DFT results

Q: What does LDA give for the SrCF(010) surface (C2/m, monoclinic) (slab thickness = 10.2 Å)?
A: The surface energy is 0.90 J/m².

Task: estimate the HISS result for the (010) facet of magnesium cadmium zinc selenide Mg2CdZnSe4 (Cm, monoclinic) (slab thickness = 10.4 Å).
Answer: ionization energy 6.92 eV

Task: estimate the r2SCAN+rVV10 result for CsCl-type CdYb.
Answer: density of states within about 0.4 eV of the Fermi level 5.420 states/eV per atom

Q: What does AM05 give for ZrRhGa intermetallic (Amm2, orthorhombic)?
A: The density of states within about 0.4 eV of the Fermi level is 0.744 states/eV per atom.

Q: What does GGA-PBEsol give for the (100) facet of magnesium zinc oxide MgZnO2 (P-4m2, tetragonal) (slab thickness = 11.3 Å)?
A: The ionization energy is 5.61 eV.

Task: estimate the BLYP result for Ni substituting for Co (site 5 of 6) in Co3Ag2 (P3m1) (16.7% Ni).
Answer: density of states within about 0.4 eV of the Fermi level 0.906 states/eV per atom, spin polarisation near the Fermi level -62.80 %, net spin moment of the cell 8.871 μB and largest spin moment on one atom 1.725 μB

Task: estimate the r²SCAN result for TiNi2CuAl2 (Amm2).
Answer: density of states within about 0.4 eV of the Fermi level 0.668 states/eV per atom

Task: estimate the r²SCAN result for a substitutional magnesium impurity at the hafnium site in 1T-hafnium disulfide (P-3m1, trigonal) (site fraction 1/9) (remark: doubtful: it includes the strain energy of another functional's geometry).
Answer: substitution energy 4.27 eV

Q: What does r²SCAN give for the (11-20) surface of CsRbHCl (R3m) (6.8 Å film)?
A: The calculated smallest direct gap is 3.147 eV.

Q: What does r2SCAN+D3(BJ) give for the (010) surface of Cu4ZnAl (C2/m) (7.0 Å film) (remark: doubtful)?
A: The density of states within about 0.2 eV of the Fermi level is 0.364 states/eV per atom.

Q: What does SevenNet-l3i5 (machine-learned potential) give for the (110) surface of RhCu (I41/amd) (11.7 Å film)?
A: The surface energy is 1.72 J/m².

Task: estimate the PET-OMat-S+D3(BJ) (machine-learned potential) result for W2Mo3S4Se6 (Cm).
Answer: volume 18.9 Å³ per atom